Simulation summary

We ran DFT-r2SCAN on V2AsO5 in I41/amd and found that its magnetic moment per atom is 0.62 μB per atom.
We ran DFT-PBE on tetragonal Ni2Co3Fe5 in P4/mmm and found that its magnetic moment per atom is 1.97 μB per atom.
When orthorhombic Co2GeSi in Pmn2_1 is calculated with DFT-PBEsol, the magnetic moment per atom is 0.10 μB per atom.
When orthorhombic iron monoantimonide in Cmcm (-0.8% biaxial strain in the (001) plane) is calculated with DFT (LDA), the magnetic moment per atom is 0.00 μB per atom.
When hexagonal cesium nickel trichloride in P6_3/mmc is calculated with HSEsol, the magnetic moment per atom is 0.40 μB per atom.
We ran WC on L11 CuNi in R-3m (+2% biaxial strain in the (0001) plane) (remark: doubtful) and found that its magnetic moment per atom is 0.00 μB per atom.
We ran WC on a two-dimensional crystal of cobalt bromide (+1.6% uniaxial strain along a shortest lattice vector) and found that its magnetic moment per atom is 0.98 μB per atom.
When rhombohedral VTiO3 in R3c is calculated with PBE+U, the magnetic moment per atom is 0.60 μB per atom.
We ran DFT-r2SCAN on gamma′-Co3Ti (remark: doubtful) and found that its magnetic moment per atom is 0.70 μB per atom.
We ran DFT (LDA) on tetragonal NiPtSi in I-4m2 (on the lattice of PtPdSi) and found that its magnetic moment per atom is 0.00 μB per atom.
When orthorhombic Sn2Au2CuMn3 in Amm2 is calculated with DFT-PBEsol, the magnetic moment per atom is 1.26 μB per atom.
When monoclinic FeRbTe2 in C2/c is calculated with DFT-HSE06, the magnetic moment per atom is 0.00 μB per atom.
We ran AM05 on trigonal Ni3PtFe8 in P-3m1 and found that its magnetic moment per atom is 1.92 μB per atom.
When trigonal PtCu4Co3 in P3m1 is calculated with PW91, the magnetic moment per atom is 0.60 μB per atom.
When monoclinic CrTiNb2N4 in P2/m is calculated with DFT-PBEsol, the magnetic moment per atom is 0.00 μB per atom.
We ran DFT-PBEsol on Co5Pd3 in C2/m (-4.5% uniaxial strain along [010], other dimensions held) and found that its magnetic moment per atom is 1.20 μB per atom.
We ran DFT-PBEsol on Mn3PtNi2Sb3 in P3m1 and found that its magnetic moment per atom is 1.33 μB per atom.
We ran DFT-PBEsol on LiScVS4 in P2/m and found that its magnetic moment per atom is 0.14 μB per atom.
We ran DFT-r2SCAN on VMoO5 in P4/n (+2.4% biaxial strain in the (001) plane) and found that its magnetic moment per atom is 0.14 μB per atom.
We ran DFT-PBEsol on Pb2FeNbO6 in P4/mmm and found that its magnetic moment per atom is 0.33 μB per atom.
When trigonal Al2FeF9 in P-3m1 is calculated with DFT-r2SCAN, the magnetic moment per atom is 0.00 μB per atom.
We ran PBE+U on orthorhombic PtGd3Ge2 in Pnma and found that its magnetic moment per atom is 3.70 μB per atom.
We ran DFT-PBEsol on rhombohedral TiYO3 in R-3c and found that its magnetic moment per atom is 0.19 μB per atom. In experiments on TiYO3 (phase not stated), the saturation moment per atom is 0.168 μB (4.2 K, b and c are easy axes, magnetization).
We ran DFT-PBE on Zr3Mn3Bi2 in R32 (on the lattice of Zr3Mo3Bi2) and found that its magnetic moment per atom is 0.78 μB per atom.